Cs2LiMn(CN)6 [C2/m] was studied in r2SCAN, where its hole effective mass along the b axis equals 3.5 m₀, its hole effective mass at 16° from the normal to the ab plane equals 4.5 m₀ and its hole band mass in a direction inclined at 16° to [100] equals 9.7 m₀.

orthorhombic Ba₅TaN₄F₂ [No. 38] was studied in r2SCAN, where its hole effective mass along the b axis equals 1.7 m₀, its mh* (∥ c) equals 5.1 m₀ and its effective hole mass parallel to a equals 42 m₀.

NbI3 [C2/c] was studied in r2SCAN+rVV10, where its mh* (∥ c) equals 0.32 m₀, its hole effective mass along the b axis equals 3.0 m₀ and its effective hole mass parallel to a equals 11 m₀.

Within r2SCAN, tetragonal Cs₂AgCuF₆ [No. 139] is found to have an in-plane (ab) hole effective mass of 0.94 m₀ and a mh* (∥ c) of 36 m₀.

Within r2SCAN+U, CaVO3 [C2/c] is found to have a hole effective mass along the b axis of 3.9 m₀, a valence-band hole effective mass at an angle of 8° to c of 4.0 m₀ and a hole mass 8° off the bc-plane normal of 5.6 m₀.

Within r2SCAN, LaRuSbO6 [P312] is found to have an effective mass of holes of 9.5 m₀, a hole DOS effective mass of 11 m₀ and an effective valence band density of states (300 K) of 8.7e+20 cm^-3.

Within r2SCAN+U+rVV10, triclinic TlBaFe₂Br₈ [No. 1] is found to have an effective hole mass parallel to a of 8.2 m₀ and an effective mass of holes normal to the (010) plane of 37 m₀.

Within r2SCAN, rhombohedral Ra₂AmTaO₆ [No. 148] is found to have an in-plane (ab) hole effective mass of 3.2 m₀ and a mh* (∥ c) of 3.0 m₀.

Within r2SCAN+U, tetragonal Ti₂TaO₆ [No. 102] is found to have an effective mass of holes of 5.7 m₀, a hole DOS effective mass of 12 m₀ and an effective valence band density of states (300 K) of 1.1e+21 cm^-3.

Within r2SCAN, AgPdF6 [P-1] is found to have a hole mass 23° off the bc-plane normal of 8.9 m₀ and a hole effective mass at 9° from [111] of 15 m₀.

Within r2SCAN, orthorhombic Ra₂BiF₈ [No. 44] is found to have a hole effective mass along the b axis of 7.8 m₀, an effective hole mass parallel to a of 32 m₀ and a mh* (∥ c) of 42 m₀.

MnP2S8 [P-1] was studied in r2SCAN+rVV10, where its hole mass 23° off the bc-plane normal equals 1.2 m₀, its hole effective mass at 20° from [101̄] equals 1.6 m₀ and its effective mass of holes at 12° to the b-axis equals 7.2 m₀.

Within r2SCAN+U+rVV10, triclinic K₆Co₃Cl₁₄ [No. 1] is found to have an effective hole mass parallel to a of 4.8 m₀.

Within r2SCAN+rVV10, triclinic CaAg₂F₆ [No. 2] is found to have an effective hole mass parallel to a of 2.4 m₀.

Within r2SCAN, monoclinic nickel thiogallate (NiGa₂S₄) [No. 5] is found to have a hole effective mass at 24° from the normal to the ab plane of 0.33 m₀ and a hole effective mass at 5° from [101̄] of 3.7 m₀.

monoclinic CaMn₂AsO₄ [No. 5] was studied in r2SCAN+U, where its hole band mass in a direction inclined at 7° to [100] equals 0.87 m₀, its hole effective mass along the b axis equals 1.7 m₀ and its hole effective mass at 7° from the normal to the ab plane equals 2.5 m₀.